First-principles data

With r²SCAN, we obtain for a (001)-oriented Ag4OF2 surface (C2/m) (terminated by a half layer of O over Ag) an out-of-plane displacement of outer oxygen atoms (positive away from the slab centre) of -0.44 Å.

With r2SCAN+rVV10, we obtain for a (10-14)-oriented SiAsTe3 surface (R-3) (terminated by Te over AsTe and Si, from the bulk band edges) an IP of 4.96 eV.

With DD-RSH-CAM, we obtain for a Se vacancy in SrCuScSe2S (Cmcm) (remark: further charges may be stable) a (+1/+2) level relative to the valence band maximum of 1.14 eV, a (+1/+2) level's depth below the conduction band minimum of 0.87 eV, a (0/+1) level relative to the valence band maximum of 1.41 eV and a donor ionization energy (0/+1) of 0.60 eV.

Calculations on a (-111)-oriented C12H36AgBiI12N4 surface (P-1) (terminated by H (out of C2NH) over a half layer of C2H6I2, H, H, HI, C2N (out of C2NH) and C) with r2SCAN+rVV10 yield an out-of-plane displacement of outer hydrogen atoms (positive away from the slab centre) of -0.04 Å.

With r²SCAN, we obtain for Ti and V on each other's sites in TiV3N4 (Pm-3m) (charge: 0) an energy cost of swapping two nearby atoms of 0.08 eV.

Calculations on O on As's site in CaCuAs (P63/mmc) with r2SCAN with HSE06 band edges (remark: further charges may be stable) yield a (-1/+1) level relative to the valence band maximum of 0.10 eV and a (-1/+1) level's depth below the conduction band minimum of 0.42 eV.

Calculations on the (11-1) surface of Tl4Si5O12 (C2/c) (ending in Tl (out of TlSi) over O, O, 2 O, Si (out of TlSi) and Tl) with r²SCAN yield an out-of-plane displacement of outer thallium atoms (positive away from the slab centre) of -0.10 Å.

Calculations on S on Zn's site in ZnSc2S4 (Fd-3m) with r2SCAN with HSE06 band edges (remark: further charges may be stable) yield a zero-phonon line energy E_ZPL for capture of an electron by the defect with charge +1 of 1.15 eV, a relaxation energy E_rel (electron capture, initial charge +1) of 0.59 eV, a ⟨ħω⟩ (e⁻ capture, initial q = +1) of 26 meV, a Huang–Rhys factor S (lower bound, electron capture, q = +1) of 22.8, a classical electron capture barrier ΔEb (initial charge +1) of 0.14 eV and an emission peak energy for radiative electron capture in charge state +1 of 0.56 eV.

Calculations on a (101)-oriented LaY7O12 surface (I2_12_12_1) (terminated by O over YO, Y2O2, YO, O and Y, from the bulk band edges) with r²SCAN yield an IP of 5.12 eV.

With r²SCAN, we obtain for a (101)-oriented Y5Mg4Pd surface (P4/mmm) (terminated by YMg over YMg and YPd) an E_vac − EF of 3.17 eV.

Calculations on an interstitial H atom in Mo2O4(P2O7) (Pnma) (in the growth that favours it most) with r2SCAN with HSE06 band edges yield a midgap formation energy of -0.10 eV.

With r2SCAN+rVV10 with HSE06 band edges, we obtain for a F dopant on a S site in Ba5Se4S (Immm) (in the growth that favours it most) a formation energy E_f of the defect with charge +1 for a Fermi level at the top of the valence band of -1.98 eV and a formation energy E_f of the defect with charge 0 for a Fermi level at the top of the valence band of 0.82 eV.

With r²SCAN, we obtain for the (10-14) surface of Tl2Zr3OF12 (R-3m) (ending in half a plane of F over half a plane of F and F) an out-of-plane displacement of outer fluorine atoms (positive away from the slab centre) of 0.04 Å.

Calculations on a Ge vacancy in BaCu2GeS4 (P3_121) with HSE06 (remark: further charges may be stable) yield a (+1/+2) level relative to the valence band maximum of 0.14 eV, a (+1/+2) level's depth below the conduction band minimum of 2.25 eV, a (0/+1) level relative to the valence band maximum of 0.36 eV, a donor ionization energy (0/+1) of 2.02 eV, a (-2/0) level relative to the valence band maximum of 1.50 eV and a (-2/0) level's depth below the conduction band minimum of 0.89 eV.

Calculations on Al on Ti's site in Y4Ti3GeO14 (R-3m) (in the growth that favours it most) with r2SCAN with HSE06 band edges (remark: further charges may be stable) yield a formation energy E_f of the defect with charge -1 for a Fermi level at the top of the valence band of 2.30 eV.

With HSE06, we obtain for the (0001) surface of PdGeF6 (R-3) (ending in half a plane of Pd over 3 F, from the bulk band edges) an IP of 10.03 eV.

Calculations on Te2Se (R3m) with r2SCAN+rVV10 yield an E_exfol of 20.6 meV/Å^2, a layer exfoliation energy (ΔE_exf) of 98 meV/atom, an E_exf (lower-energy stacking) of 22.5 meV/Å^2 and a ΔV_vac across the monolayer of 0.61 eV.

With r²SCAN, we obtain for a (0001)-oriented SrRu3O12 surface (R3c) (terminated by 3 O over 3 O and 3 Ru) an E_vac − EF of 6.12 eV.

With r²SCAN, we obtain for Sr6Nb2O11 (P1) an energy above the convex hull of 0.0 meV/atom, an E_coh of 6.03 eV per atom and a density of 5.03 g cm⁻³.

Calculations on a (0001)-oriented KNaThF6 surface (P-3) (terminated by K over 3 F, from the bulk band edges) with HSE06 yield an IP of 8.78 eV.

With r2SCAN with HSE06 band edges, we obtain for a Cr dopant on a Ta site in B-Ta2O5 (C2/c) a number of unpaired electrons in the +1 charge state of 0.00, a number of unpaired electrons in the 0 charge state of 1, a number of unpaired electrons in the -1 charge state of 2 and a number of unpaired electrons in the -2 charge state of 3.

With HSE06, we obtain for a (111)-oriented CuZrF6 surface (P-1) (terminated by F over 2 F, from the bulk band edges) an EA of 4.59 eV.

With r²SCAN, we obtain for a (100)-oriented Ni4GeSi3 surface (P2_1/m) (terminated by a half layer of GeSi over 4 Ni) an E_vac − EF of 4.77 eV.

Calculations on a (100)-oriented alpha-CoC2O4·2H2O surface (terminated by H over O) with r2SCAN+U+rVV10 yield a sphere-integrated magnetisation of the outermost cobalt atoms of 2.63 μ_B.